First-principles data

We ran DFT (PBEsol) on AgV2Sb3 (space group P-4m2) (with the lattice vectors of AgHf2Sb3) and found that its maximum atom-resolved spin moment is 1.228 μB.
We ran HSE03 on Bi2RuFeO6 (space group C2/m) (at 4.5 GPa) and found that its maximum atom-resolved spin moment is 4.179 μB.